Computed values

HfZrTi2N4 [I4/mmm] was studied in N12, where its enthalpy of formation equals -1.6 eV atom⁻¹. YSc2InN4 [R3m] was studied in MACE-MPA-0+D3(BJ) (machine-learned potential), where its enthalpy of formation equals -1.5 eV atom⁻¹. Within HSE06, Ag₃Co [I4/mmm] (remark: not the ground state) is found to have an enthalpy of formation of 0.1 eV atom⁻¹. NbGeAs [P4/nmm] was studied in MS0, where its enthalpy of formation equals -0.5 eV atom⁻¹. Within SCAN+rVV10, Mg₂Cd₃Se₃S₂ [Cm] (remark: doubtful: it includes the strain energy of another functional's geometry) is found to have an enthalpy of formation of -1.0 eV atom⁻¹. AgCu₇ [P4/mmm] was studied in vdW-DF-cx (remark: doubtful: it includes the strain energy of another functional's geometry), where its enthalpy of formation equals 0.0 eV atom⁻¹. Within r2SCAN, V2CO [P4/mmm] (remark: not the ground state; doubtful) is found to have an enthalpy of formation of -1.3 eV atom⁻¹. Within r²SCAN+D4, H₂InI₅ [P1] is found to have an enthalpy of formation of -0.5 eV atom⁻¹. Within PBEsol, L12 TaRh₃ is found to have an enthalpy of formation of -0.6 eV atom⁻¹. Ba₂CuAl₇ [P4̄m2] was studied in r2SCAN, where its enthalpy of formation equals -0.2 eV atom⁻¹. Within r²SCAN+rVV10, AgNi₂InSb [P3m1] is found to have an enthalpy of formation of -0.1 eV atom⁻¹. Within r2SCAN, NaAgAsCl₆ [C2] is found to have an enthalpy of formation of -0.9 eV atom⁻¹. HfSeTe [C2/m] was studied in rVV10, where its enthalpy of formation equals -1.0 eV atom⁻¹. Within PET-OMAD-S+D3(BJ) (machine-learned potential), Ba₄Se₂BrCl₃ [Cm] is found to have an enthalpy of formation of -2.4 eV atom⁻¹. Within r2SCAN, In2STe2 [Imm2] is found to have an enthalpy of formation of -0.5 eV atom⁻¹. Pd₃WS₃Se₂ [Cm] was studied in HSE06, where its enthalpy of formation equals -0.1 eV atom⁻¹.